First-principles data

compound; case; theory; remark; height of the mobile cation above the layer's middle [Å]
CuInP2S6-structured CuInP2S6 in the monolayer limit; biaxially strained by +4%, optimized starting from a polar structure, up-polarized; DFT (LDA); the same calculation in r2SCAN+rVV10 missed its lab check; 1.348